Computed values

Boltzmann transport with scattering in proportion to the density of states (r2SCAN's bands fitted to HSE06's, with spin-orbit coupling) predicts that BiGa₂S₄ [P4/nnc, tetragonal] (temperature: 600, bands: hse06, doping: 19) has a Seebeck coefficient with 10¹⁹ electrons per cm³ at 600 K, with scattering in proportion to the density of states of -482 μV/K and a Seebeck coefficient with 10¹⁹ holes per cm³ at 600 K, with scattering in proportion to the density of states of 481 μV/K.
Boltzmann transport with scattering in proportion to the density of states (r2SCAN's bands fitted to HSE06's, with spin-orbit coupling) predicts that CaZn₂P₂ [P3̄m1, trigonal] (temperature: 600, bands: hse06, doping: 19) has a Seebeck coefficient with 10¹⁹ electrons per cm³ at 600 K, with scattering in proportion to the density of states of -359 μV/K and a Seebeck coefficient with 10¹⁹ holes per cm³ at 600 K, with scattering in proportion to the density of states of 273 μV/K.
Boltzmann transport with scattering in proportion to the density of states (r2SCAN's bands fitted to HSE06's, with spin-orbit coupling) gives Cu₂ZrSe₂S [C2/m, monoclinic] (temperature: 600, bands: hse06, doping: 19) a Seebeck coefficient with 10¹⁹ electrons per cm³ at 600 K, with scattering in proportion to the density of states of -339 μV/K and a Seebeck coefficient with 10¹⁹ holes per cm³ at 600 K, with scattering in proportion to the density of states of 286 μV/K.
Boltzmann transport with scattering in proportion to the density of states (r2SCAN's bands fitted to HSE06's, with spin-orbit coupling) predicts that K₂Te₃ [Pnma, orthorhombic] (temperature: 600, bands: hse06, doping: 19) has a Seebeck coefficient with 10¹⁹ electrons per cm³ at 600 K, with scattering in proportion to the density of states of -349 μV/K and a Seebeck coefficient with 10¹⁹ holes per cm³ at 600 K, with scattering in proportion to the density of states of 465 μV/K.
Boltzmann transport with scattering in proportion to the density of states (r2SCAN's bands fitted to HSE06's, with spin-orbit coupling) gives PbCuAsO₄ [P1̄, triclinic] (temperature: 600, bands: hse06, doping: 19) a Seebeck coefficient with 10¹⁹ electrons per cm³ at 600 K, with scattering in proportion to the density of states of -315 μV/K and a Seebeck coefficient with 10¹⁹ holes per cm³ at 600 K, with scattering in proportion to the density of states of 521 μV/K.
Boltzmann transport with scattering in proportion to the density of states (r2SCAN's bands fitted to HSE06's, with spin-orbit coupling) predicts that Ga₄SnSb₂Se [I4̄, tetragonal] (temperature: 600, bands: hse06, doping: 19) has a Seebeck coefficient with 10¹⁹ electrons per cm³ at 600 K, with scattering in proportion to the density of states of -93 μV/K and a Seebeck coefficient with 10¹⁹ holes per cm³ at 600 K, with scattering in proportion to the density of states of 138 μV/K.
Boltzmann transport with scattering in proportion to the density of states (r2SCAN's bands fitted to HSE06's, with spin-orbit coupling) predicts that Cu₃TaTe₂Se₂ [Cmm2, orthorhombic] (temperature: 600, bands: hse06, doping: 19) has a Seebeck coefficient with 10¹⁹ electrons per cm³ at 600 K, with scattering in proportion to the density of states of -412 μV/K and a Seebeck coefficient with 10¹⁹ holes per cm³ at 600 K, with scattering in proportion to the density of states of 228 μV/K.
Boltzmann transport with scattering in proportion to the density of states (r2SCAN's bands fitted to HSE06's, with spin-orbit coupling) predicts that CdAlSbSe [R3m, rhombohedral] (temperature: 600, bands: hse06, doping: 19) has a Seebeck coefficient with 10¹⁹ electrons per cm³ at 600 K, with scattering in proportion to the density of states of -102 μV/K and a Seebeck coefficient with 10¹⁹ holes per cm³ at 600 K, with scattering in proportion to the density of states of 199 μV/K.